Computed values

Task: estimate the hybrid DFT (HSE06) result for interstitial oxygen close to the interface of a HfO2/SiO2 bilayer on (001)-oriented Si0.5Ge0.5 biaxially strained to the Si lattice constant (0.1 Å into the amorphous SiO2 from interface 1, the upper (001) face of Si0.5Ge0.5 against SiO2, bonded to 2 Si at charge 0, bonded to 2 Si at charge -2, Fermi level at the VBM of Si0.5Ge0.5, against O2 molecules) (remark: one site in one model; the defect moves or rebonds away from this site; not converged with the cell's size; not checked against measurements).
Answer: E_f (q = 0) -3.88 eV and E_f (q = -1) -2.01 eV

Q: What does rev-vdW-DF2 on r2SCAN+rVV10 geometries give for one He atom in silicon-rich hydrogenated amorphous silicon nitride (SiN:H) with 13% H (modelled as Si52N56H16) (at one cell's bottleneck, in a ring of 6 Si and 6 N atoms, centred 1.89 Å from the nearest atom of the undisturbed glass, closest contact He to N 2.14 Å) (remark: not checked against measurements; the glass is a bond-switching model)?
A: The ETS − E_gas for permeation (TS: highest point of the easiest path through the glass, gas: free-gas reference state) is 1.30 eV and the bottleneck energy of the easiest diffusion path through the glass, relative to the most stable site is 1.24 eV.

Task: estimate the DFT (r2SCAN) result for an O atom (bonded to 1 Ga and 3 Zn; 3.64 Å from the defect) at interstitial H (charge -1; as a hydroxyl; nearest metals Zn at 2.4 Å, Zn at 2.4 Å, Zn at 2.6 Å, Zn at 2.7 Å and Zn at 3.2 Å) in amorphous Ga-Zn oxide (Ga:Zn = 1:1) (remark: not checked against measurements; a learned potential made the glass; metals trap two of the electrons; includes a lasting rearrangement of the glass; without the cell's charged background, about 0.2 eV higher per unit of positive charge; with the core hole its sign may differ).
Answer: ΔEB(O 1s, initial state) with respect to the pristine-film O average 0.30 eV and O 1s BE shift (initial state only, same atom, defective minus pristine) 0.05 eV

Task: estimate the r2SCAN+rVV10 result for α-quartz SiO2(10-10) with 7.6 vicinal silanols per nm², after replacing 7.6 OH per nm² by F (1.31 nm² supercell).
Answer: mean Bader charge of added F bonded to 1 Si -0.86 e and mean F-Si bond length for added fluorine bonded to 1 Si 1.568 Å

Task: estimate the HSE06 on r2SCAN geometries result for an O atom (bonded to 3 In and 1 Ga; 2.94 Å from the defect) at interstitial H (charge -1; as H on metal; nearest metals Zn at 1.6 Å, In at 1.9 Å, In at 3.0 Å, In at 3.4 Å and In at 3.5 Å) in amorphous In-Ga-Zn-O (In:Ga:Zn = 3:1:1) (remark: such values missed their lab check; a learned potential made the glass; usually not the lowest form at this charge).
Answer: ¹⁷O quadrupolar coupling constant C_Q -1.64 MHz

Q: What does BEEF-vdW on rev-vdW-DF2 geometries give for an ordered monolayer of the thiol C12H26S (R-SH → RS* + ½ H2, R = dodecyl) on bare Nb(110) surface (packing density 5.21 molecules/nm², 2 per supercell) (remark: this kind of calculation missed its lab check; such changes were mostly too negative)?
A: The Φ_coated − Φ_uncoated is -2.17 eV.

Task: estimate the RPBE result for oxygen diffusion along the CSL heterointerface of Ru(0001) and Ti-terminated TiN(111) (surface cell ratio 16:13, misorientation 13.9°, ε1 = 0.3% and ε2 = 0.3% in TiN) (remark: the same calculation in r2SCAN missed its lab check; an idealized interface).
Answer: activation enthalpy of diffusion in the [2-1-10] direction, including any defect formation enthalpy 1.50 eV, activation enthalpy of diffusion in the [01-10] direction, including any defect formation enthalpy 1.50 eV, activation energy in the easiest direction minus the bulk value 0.52 eV and ΔQ + E_seg for the direction of lowest activation energy, with ΔQ = Qgb − Q_bulk -2.91 eV

Q: What does DFT (r2SCAN) give for the point defect Vac_Si in moly disilicide [#139]?
A: The point-defect relaxation volume from a 300-site supercell calculation is -2.8 Å^3.